Within r2SCAN+rVV10, methoxo(methyl)bis(methylcyclopentadienyl)hafnium adsorbed on amorphous SiO2 with 4.1 F per nm² (1.45 nm² cell) (remark: not checked against measurements; one patch of a glass that a learned potential made; the adsorbed molecule has a nearly broken bond; the slab has a lower form) is found to have a molecular E_ads, negative for exothermic adsorption of -0.94 eV.
Within ωB97M-V//r2SCAN+rVV10, trimethylindium adsorbed on a full inhibitor layer of butanethiol (bound by BuSH + OH* → C4H9S* + H2O; 3.3 per nm²) on amorphous HfO2 with 6.7 OH/nm² (1.19 nm² cell) (remark: not checked against measurements; one patch of a glass that a learned potential made) is found to have a molecular E_ads, negative for exothermic adsorption of -0.94 eV.
Within transition-state theory on r2SCAN+rVV10, HfCl4 adsorbed on a full inhibitor layer of ethanol (bound by EtOH → C2H5O* + ½ H2; 5.7 per nm²) on bare (0001) face of ruthenium (1.57 nm² cell, gas at 10 Pa) (remark: not checked against measurements; it binds more strongly between the inhibitors; with estimated vibrations) is found to have a log10 of the equilibrium fractional coverage of the molecular (non-dissociated) precursor state at 250 °C, ignoring its reactions of -9.9.
The reaction AlMe3 → C3H8Al* + H* (by C-H scission; AlMe3 = trimethylaluminium) at a full inhibitor layer of bis(dimethylamino)dimethylsilane (bound by SiMe2(NMe2)2 → SiC4H12N* + C2H6N*; 1.3 per nm²) on bare (110) face of tungsten (1.48 nm² cell, gas at 10 Pa) was studied in transition-state theory on rev-vdW-DF2//r2SCAN+rVV10 (remark: not checked against measurements; a higher saddle may lie on the way; from a constrained structure, not a true saddle; the top may be a constrained point on the way into the layer; with estimated vibrations), where its log10(k/s⁻¹) from the adsorbed state at 250 °C equals 3.5.
Within r2SCAN+rVV10, tricarbonyl(1,3-cyclohexadiene)ruthenium adsorbed on a full inhibitor layer of ethanol (bound by EtOH → C2H5O* + ½ H2; 6.7 per nm²), less one molecule per cell, on clean TiN(100) surface (1.78 nm² cell) is found to have a nearest molecule-to-inhibitor H-H distance of 2.20 Å, a z-position of the precursor Ru relative to the top heavy atom of the undisturbed layer of 2.0 Å and a net Bader charge of the adsorbed molecule of -0.01 e.